tetragonal BaTiO3 (P4mm), Fe on Ti's site / DD-RSH-CAM (remark: the perfect host is probably unstable at 0 K; a charge may not be stable; this method missed its lab check on levels) / emission width at 300 K (electron capture at charge 0): 0.66 eV
GaAlSb2 (#115), Mo incorporated on the Al sublattice, an ordered alloy / HSE06 / emission width at 300 K (electron capture at charge +1): 0.23 eV